DFT results

According to PET-OMat-S (machine-learned potential), a neutral vacancy on the Cu sublattice (site 3 of 7) in Cu14ZnGe in Amm2 (48-atom cell, from the pure elements) has a defect formation enthalpy ΔH_f of 1.00 eV.
According to DFT-LDA, a neutral vanadium-on-Au antisite defect in Ag2AuVS4 in I-42m (32-atom cell, from the pure elements) (remark: doubtful: it includes the strain energy of another functional's geometry) has a defect formation enthalpy ΔH_f of -0.90 eV.
At the HSE06 hybrid DFT level, a neutral Zn-on-Mg antisite defect (site 2 of 2) in Mg2HgZn3Te6 in P3m1 (36-atom cell, from the pure elements) shows a defect formation enthalpy ΔH_f of 0.83 eV.
At the r2SCAN meta-GGA level, a neutral B interstitial defect in Ca3Pd2 in P4/mbm (30-atom cell, Ca-rich) shows a defect formation enthalpy ΔH_f of 1.23 eV.
At the r²SCAN+D3(BJ)+SOC level, a neutral Ti-on-Zr antisite defect (site 1 of 2) in ordered Zr1.5Ti1.5Au in Pmm2 (32-atom cell, from the pure elements) (remark: doubtful: it includes the strain energy of another functional's geometry) shows a defect formation enthalpy ΔH_f of 0.17 eV.
At the PET-OMat-S (machine-learned potential) level, a neutral vacancy on the Te sublattice in MnNiSTe in R3m (28-atom cell, from the pure elements) (remark: doubtful: it includes the strain energy of another functional's geometry) shows a defect formation enthalpy ΔH_f of 2.58 eV.
At the PBEsol+D3(BJ) level, a neutral S-on-Sn antisite in SrSnS2F in P4/nmm (40-atom cell, from the pure elements) (remark: doubtful: it includes the strain energy of another functional's geometry) shows a defect formation enthalpy ΔH_f of 1.77 eV.
According to WC, a neutral Nb-on-W antisite (next to 1 Mo, 4 Nb, 3 Ta and 6 W) in TaNb3W3Mo in R3m (32-atom cell, from the pure elements) (remark: doubtful: it includes the strain energy of another functional's geometry) has a defect formation enthalpy ΔH_f of 0.08 eV.
At the DFT (PBEsol) level, a neutral Cd vacancy (site 7 of 7) in Cd7S3SeTe3 in R3m (42-atom cell, from the pure elements) shows a defect formation enthalpy ΔH_f of 3.33 eV.
According to DFT (PBEsol), a neutral Zn vacancy in Cd2ZnSeTe2 in I-4m2 (30-atom cell, from the pure elements) has a defect formation enthalpy ΔH_f of 2.43 eV.
According to r2SCAN meta-GGA, a neutral vacancy on the Hf sublattice in a sheet of Ag2HfCl6 (36-atom cell, from the pure elements) has a defect formation enthalpy ΔH_f of 10.79 eV.
At the PET-OMat-S (machine-learned potential) level, a neutral Zn self-interstitial in SrZn3Sb3 in R-3 (28-atom cell, from the pure elements) shows a defect formation enthalpy ΔH_f of -0.27 eV.